DFT results

We ran r2SCAN on BaPt4Cd (F-43m, #216) (-2% biaxial strain in the (001) plane) and found that its volume is 19.2 Å³/atom. We ran r²SCAN+rVV10 on RhCu7 (Fm-3m, #225) and found that its volume is 11.7 Å³/atom.